Calculated properties

4H-SiC (P63mc), Mo on Si's site, 4H polytype, charge 0, spin 1, on the quasi-cubic site of Si, about C3v symmetry, nucleus: C with 3 Si at 1.86 to 1.87 Å and 1 Mo at 2.02 Å, 2.02 Å from the atom with the most spin, mean of 3 alike by PBEsol on HSE06 geometries -> isotropic ¹³C hyperfine coupling a -9.53 MHz, axial ¹³C hyperfine coupling b (A∥ = a + 2b) 0.58 MHz, net spin on the atom (in its Voronoi cell) 0.049 electrons
initially clean Al(100) after adsorption of 6.3 Br atoms per nm², 1.27 nm² cell by r2SCAN+rVV10 (remark: a rebuilt layer, which a real surface needn't reach) -> number of broken back bonds in the cell 34
gas-phase reaction Sc(OAc)3 → Sc(OAc)2 + OAc by CCSD(T)//PBE0-D3(BJ) (remark: not checked against measurements; the program warned about an electronic state) -> bond dissociation enthalpy at 298 K 586.8 kJ/mol
a shorted capacitor of polar (Pca21) Hf0.5Zr0.5O2 (111) between Pt(111) electrodes, 6 cation planes thick, ordered alloy, fcc Pt strained to fit the film, abrupt single-domain model, polarization counted from cubic fluorite, with 1 O removed for each outermost cation at its top interface, polarized toward the top interface by LDA on r2SCAN+rVV10 geometries (remark: not checked against measurements; an electrode reconstructed; the film became polar in the plane at an interface; an electrode reconstructed in the reference capacitor; includes any change in the interface's reconstruction) -> energy change from the stoichiometric interface (relative to O2 at 0 K, uncorrected) 3.73 eV per O removed
Cl adatom on Ni/Si-terminated NiSi(111) with 3.5 N(CH3)2 per nm² preadsorbed, 1.16 nm² cell by rev-vdW-DF2 (remark: this method missed its lab check on clean surfaces) -> adsorption energy (negative if bound) -3.50 eV, change in adsorption energy from the clean surface (positive if weaker) 0.34 eV
polar o-ZrO2 co-doped on the cation sublattice with Ba (3.12%) and Mo (3.12%), stress-free, one quasi-random Zr30BaMoO64 cell, single domain, axis 1 the long one and 3 along the polarization as counted from fluorite by LDA (remark: not checked against measurements) -> elastic constant C44 81 GPa, elastic constant C55 84 GPa, elastic constant C66 117 GPa
amorphous SiO2 with 1.4 free OH per nm², etch step (*O)3Si(OH) + H2O(g) + H2O(g) → (*O)2Si(OH)2 + *OH + H2O(g) (H2O breaking the Si-O back bond, with a second H2O as the proton's relay), at the Si that starts bonded to O at 1.62, O at 1.63, O at 1.65 and O at 1.66 Å, whose 1.66 Å bond breaks, 1.45 nm² cell by r2SCAN+rVV10 (remark: this method missed its lab check on barriers; one patch of a glass that a learned potential made; one site of one small amorphous model; the barrier may be largely the molecule's release from another site; the surface is metastable, as it has a lower form) -> activation barrier (from the adsorbed state) 0.41 eV, transition-state energy (relative to the separated reactants) -1.03 eV, reverse barrier (from the adsorbed products) 1.26 eV, overall barrier (largest rise from any state to a later one, desorption included) 0.51 eV
Co monomer at an A step (square microfacet) on Pt(111) by transition-state theory on RPBE with PBEsol's prefactor (remark: the same calculation in r2SCAN+rVV10 missed its lab check on barriers) -> rate per path of descending the step by a hop (25 °C) 900000 s⁻¹, rate per path of descending the step by a hop (100 °C) 1.8e+07 s⁻¹, rate per path of descending the step by a hop (250 °C) 5.8e+08 s⁻¹, rate per path of descending the step by a hop (400 °C) 3.9e+09 s⁻¹
amorphous InGaZnO_x (In/Ga/Zn molar ratio 4/1/1), In atom (bonded to 6 O; 3.79 Å from the defect) at interstitial H (charge -1; as H on metal; nearest metals Zn at 1.7 Å, In at 1.8 Å, Ga at 2.8 Å, In at 3.3 Å and In at 3.4 Å) by HSE06 on r2SCAN geometries (remark: such values missed their lab check, which had only other elements; a learned potential made the glass; usually not the lowest form at this charge; the sign means little, as η is near 1) -> quadrupole coupling C_Q of ¹¹⁵In -154 MHz
monoclinic HfO2, V(O)–Ca(Hf) complex, on the O site with 3 Hf neighbours at a mean 2.08 Å, net spin 0 μB at charge +2 and 1 μB at charge +1, in a metastable form at charge +1 by HSE06 + one-dimensional multiphonon theory (remark: one charge is never the lowest (negative U); from an extrapolated curve; other routes probably dominate; such values missed their lab check badly, and real capture can be far faster) -> direct multiphonon capture cross-section at 300 K (electron capture at charge +2) 4.2e-15 cm², direct multiphonon capture cross-section at 150 K (electron capture at charge +2) 3.6e-15 cm², direct multiphonon capture cross-section at 450 K (electron capture at charge +2) 5.4e-15 cm², direct multiphonon capture coefficient at 300 K (electron capture at charge +2) 3.9e-08 cm³/s, activation energy of the capture cross-section near 300 K (electron capture at charge +2) 0.01 eV
orthorhombic (Pca2_1) HfO2(001) ferroelectric capacitor with Ti-terminated TiN(111) electrodes at zero bias, 8 cation planes thick, rock-salt TiN strained to fit the film, abrupt single-domain model, polarization counted from cubic fluorite, polarized from bottom to top, with one O moved from the film's outermost layer into the electrode at the top interface, one per 79 Å², neutral cell, planes counted from the interface that the polarization points away from by r2SCAN+rVV10 (remark: not checked against measurements; an electrode reconstructed; the defect may be spread over several sites) -> density of states at the Fermi level in cation plane 1 0.22 per eV per cation, density of states at the Fermi level in cation plane 2 0.010 per eV per cation, density of states at the Fermi level in cation plane 3 0.0012 per eV per cation, density of states at the Fermi level in cation plane 4 0.00011 per eV per cation, density of states at the Fermi level in cation plane 5 0.00022 per eV per cation, density of states at the Fermi level in cation plane 6 0.0027 per eV per cation
the gas-phase ligand exchange GaH(CH3)2 + SiH4 → GaH2(CH3) + SiH3CH3 by transition-state theory with Eckart tunneling on CCSD(T)//ωB97X-D3(BJ) (remark: not checked against measurements; its basis overbinds saddles with such heavy atoms, so the barrier is probably too low) -> log10 of the rate constant in cm³ molecule⁻¹ s⁻¹ (100 °C, high-pressure limit) -30.2, log10 of the rate constant in cm³ molecule⁻¹ s⁻¹ (200 °C, high-pressure limit) -26.6, log10 of the rate constant in cm³ molecule⁻¹ s⁻¹ (300 °C, high-pressure limit) -24.3, log10 of the rate constant in cm³ molecule⁻¹ s⁻¹ (400 °C, high-pressure limit) -22.7
Rh-on-Rh(100) thermal ALD, MeCpRh(CHD) pulse then O3 pulse, doses: 10 Pa for 2 s then 100 Pa for 10 s, with 5 s purges, chd: 1,3-cyclohexadiene by a mean-field microkinetic model on RPBE//rev-vdW-DF2 (worse than guessing on published processes) (remark: this model missed its lab check; the model has no sink for the precursor's carbon, so any that stays limits growth; saturation is unsure, as dense layers rebuild the surface; no growth of Rh; that may be false, as this functional puts deposition too far uphill) -> net Rh growth per cycle (200 °C) 0.031 atoms/nm², net Rh growth per cycle (300 °C) 0.049 atoms/nm²
transition state of the gas-phase ligand metathesis of Al(CH3)2Cl with SiCl(CH3)3 yielding Al(CH3)Cl2 and Si(CH3)4, singlet path by ωB97X-D3(BJ) -> Si-C distance (forming bond) 2.55 Å, Si-C Mayer bond order (forming bond) 0.34
near-interface hydrogen interstitial in a-HfO2/ML-WSe2, 0.3 Å into the monolayer WSe2 from interface 2, bonded to 1 O at charge +1, bonded to 1 Se at charge -1 by HSE06+D3(BJ) (remark: one site in one model; one charge is only metastable; includes a wider rearrangement of the stack; the defect moves or rebonds away from this site; its depth differs with its charge; this method missed its lab check; includes rebonding) -> vertical level above valence band of monolayer WSe2 (charge 0 to +1) 0.24 eV, relaxation energy after the vertical transition (charge 0 to +1) 3.34 eV, mass-weighted displacement ΔQ between the charge states (+1/0) 12.5 amu^½ Å
amorphous InGaZnO_x (In/Ga/Zn molar ratio 1/3/6), Ga atom (bonded to 5 O; 3.52 Å from the defect) at an O vacancy with one H 3.6 Å away (charge -1; as H on metal; the missing O was bonded to 4 Zn; the metals nearest to the vacant site are Zn at 1.6 Å, In at 1.6 Å, Zn at 1.9 Å, Zn at 3.3 Å and Zn at 3.5 Å) by r²SCAN (remark: such values missed their lab check; a learned potential made the glass; metals trap two of the electrons, and in HSE06 such forms are almost never as stable as charge +1) -> quadrupole coupling C_Q of ⁷¹Ga 9.6 MHz, field-gradient asymmetry η 0.66
gaseous Co(MeCp)(C4H6)⁻, doublet, rearranged, anion of: (butadiene)(methylcyclopentadienyl)cobalt by ωB97M-V//ωB97X-D3(BJ) (remark: a ground state's spin is unsure) -> electronic energy of the quartet relative to the doublet 0.11 eV
AlAs, Si(Al)–Be(Al) complex, charge 0, Cs symmetry, atom: the defect's Be, with 4 As as neighbours by r²SCAN -> on-site force constant (stiffest axis, with all other atoms held) 6.87 eV/Å², on-site force constant (middle axis, with all other atoms held) 6.47 eV/Å², on-site force constant (softest axis, with all other atoms held) 5.38 eV/Å²
zinc-blende-type AlN alloyed with Zn and Ge at cation fractions of 25% and 25%, respectively, stress-free, one quasi-random Al24Zn12Ge12N48 cell by r2SCAN+rVV10 (remark: not checked against measurements) -> energy relative to the wurtzite phase 9.0 meV per formula unit
Ge(111), with one H on each top Ge atom, etch step (*Ge)GeH2F + HF(g) → *GeH + GeH2F2(g) (HF breaking the last Ge-Ge back bond), 1.25 nm² cell by r2SCAN+rVV10 (remark: its k-points omit Γ, so the gap may be too wide) -> highest occupied level of the slab (before the step, relative to vacuum) -4.82 eV, lowest unoccupied level of the slab (before the step, relative to vacuum) -3.34 eV, highest occupied level of the slab (after the step, with any gaseous product gone, relative to vacuum) -4.69 eV
NH3* → NH2* + H* on Cp-precovered Ru(10-15) (1.8 Cp/nm²), 1.69 nm² cell by rev-vdW-DF2 (remark: not checked against measurements) -> reaction energy (each species adsorbed separately) -0.70 eV
monoclinic (P21/c) Hf0.5Zr0.5O2 with Sc on 6.25% of the cation sites and P on 6.25% of the cation sites, stress-free, one quasi-random Hf14Zr14Sc2P2O64 cell by r2SCAN+rVV10 (remark: not checked against measurements) -> shortest edge of the pseudocubic cell 5.129 Å, middle edge of the pseudocubic cell 5.162 Å, longest edge of the pseudocubic cell 5.339 Å
bare wurtzite ZnO(10-10), ordered monolayer of the carboxylic acid C11H5F17O2 (R-COOH → RCOO* + H*, R = 1H,1H,2H,2H-perfluorodecyl, H* on a surface anion), 2.39 molecules per nm², 2 per cell by rev-vdW-DF2 -> number of gauche bonds in the tails 2 per cell, mean number of bonds to the surface 2 per molecule, mean bond length from the molecule's O to the surface's Zn 2.02 Å
reaction Hf(CH3)2(Cp)* → Hf(CH3)(Cp)* + CH3* on Hf/N-terminated HfN(100) by RPBE//rev-vdW-DF2 (remark: the saddle has no imaginary mode on a rigid slab) -> activation barrier from the adsorbed reactant 0.72 eV